Simulation summary

Sc2Al3SiGe [No. 2], +3% biaxial strain in the (001) plane / HSE06 / density of states within about 0.4 eV of the Fermi level 0.260 states/eV per atom